Simulation summary

hexagonal BaAg₂Au₃ (space group P6/mmm)
functional: LDA
volume per atom: 20.6 Å^3/atom

monoclinic K₂Pd₂V₂OS₇ (space group P2₁)
functional: r²SCAN+U+rVV10
volume per atom: 23.8 Å^3/atom